Calculations on PuSc2MnO8 in Cmmm with DFT-HSE06 yield a computed direct band gap of 2.04 eV.